Simulation summary

gas-phase reaction SiI2(CH3)2 → SiI2CH3 + CH3 by a collision-limit estimate on ωB97M-V//PBE0-D3(BJ) with Lindemann falloff (remark: not checked against measurements) => log10(k_max / s⁻¹) at 300 °C in 100 Pa N₂, with k_max an upper bound on the rate constant -15.4
gas-phase reaction cyclo[CH2CH2CH2CH2CH2] → cyclo[CH2CH2CH2CH2CH] + H by a collision-limit estimate on ωB97M(2)//PBE0-D3(BJ) with Lindemann falloff (remark: not checked against measurements) => log10(k_max / s⁻¹) at 300 °C in 100 Pa N₂, with k_max an upper bound on the rate constant -18.9
the gas-phase reaction Ir(EtCp)(CO)2 → Ir(EtCp)(CO) + CO by a collision-limit estimate on ωB97M(2)//PBE0-D3(BJ) with Lindemann falloff (remark: not checked against measurements; a ground state's spin is unsure; the products need a change of spin) => log10(k_max / s⁻¹) at 300 °C in 100 Pa N₂, with k_max an upper bound on the rate constant -8.0
the gas-phase reaction WO2Cl → WOCl + O by a collision-limit estimate on r2SCAN-D4//PBE0-D3(BJ) with Lindemann falloff (remark: not checked against measurements) => log10(k_max / s⁻¹) at 300 °C in 100 Pa N₂, with k_max an upper bound on the rate constant -49.3
gas-phase reaction CH3CH(CH3)NCH2 → CH3CHCH3 + CH2N by a collision-limit estimate on ωB97M-V//PBE0-D3(BJ) with Lindemann falloff (remark: not checked against measurements) => log10(k_max / s⁻¹) at 300 °C in 100 Pa N₂, with k_max an upper bound on the rate constant -7.8
gas-phase reaction CH2CHCHCCCH2 → CH2CHCCCCH2 + H by a collision-limit estimate on CCSD(T)//PBE0-D3(BJ) with Lindemann falloff (remark: not checked against measurements) => log10(k_max / s⁻¹) at 300 °C in 100 Pa N₂, with k_max an upper bound on the rate constant -16.8